Computed values

CuTe₂Br, 2D form, constrained to the CuTe₂Cl lattice | PBE+D3(BJ) | E_vac − E_VBM 4.95 eV
ZrSnTe4 (P-3m1) | PBE+D3(BJ) | calculated bandgap 0.00 eV
Tl₃AsS₃ (R3m, No. 160), biaxial ε∥ = +1%, (112̄0) plane | DFT-LDA | calculated bandgap 0.71 eV
Cd₃SiGe₂N₆ (C2/m, No. 12) | revTPSS | average electron effective mass 0.13 m_0